DFT results

| formula | system | method | remark | quadrupole coupling C_Q of ¹⁷O [MHz] |
|---|---|---|---|---|
| glassy InGaZnO4 | O atom (bonded to 2 In, 1 Ga and 1 Zn; 2.89 Å from the defect) at an O vacancy holding one H (charge +1; as H on metal; the missing O was bonded to 3 In; nearest metals In at 2.0 Å, In at 2.1 Å, In at 2.3 Å, Zn at 3.1 Å and In at 3.1 Å) | HSE06 on r2SCAN geometries | such values missed their lab check; a learned potential made the glass | 2.23 |